Cu₃Ag₂F₈ (space group C2/m), (110) face, 5.1 Å film by PBEsol+U -> net moment 0.00 μB/atom
B2 MnNi (space group Pm3̄m) by DFT-LDA -> calculated band gap 0.00 eV; vs measured: MnNi (L1_0, P4/mmm): band gap = 0 eV (a metal, no gap)